DFT-r2SCAN run on Se1 Te5 [P2/c] finished: incompressibility = 11 GPa
DFT-r2SCAN run on calcite-type AlBO₃ [R3̄c], temperature: 300 finished: lattice thermal conductivity along the most conductive direction at room temperature (BTE, r2SCAN) = 45.19 W/(m·K), mean κ_lat at room temperature with no phonon–isotope scattering (r2SCAN phonon BTE) = 44.93 W/(m·K), four-phonon (4ph) share of scattering among the phonons responsible for heat transport at room temperature from the Peierls–Boltzmann equation in r2SCAN = 3.4 %, Λ_50 at room temperature (phonon BTE, r2SCAN) = 36.5 nm, κ_ph,a (300 K, r2SCAN BTE) = 45.19 W/(m·K), κ_L along b at room temperature (r2SCAN, phonon BTE) = 45.19 W/(m·K)
DFT-r2SCAN run on Y3RhO [Pnma] finished: D_calc = 6.29 g/cc, formation energy with respect to competing phases = 27 meV/atom, crystal binding energy relative to isolated atoms = 5.80 eV per atom, total DOS at the Fermi energy = 0.80 per eV per atom
a learned potential, quasi-harmonic to first order, on a structure that the potential relaxed and DFT didn't run on S5 Sc2 Zr1 [C2/m] finished: α_L (directional avg., 300 K, ML potential) = 9.5 10⁻⁶/K, average linear CTE (300–1000 K, MLIP) = 10.2 10⁻⁶/K, average Grüneisen parameter at room temperature from a machine-learning potential = 0.79, thermal pressure coefficient at room temperature from a machine-learning potential = 1.33 MPa/K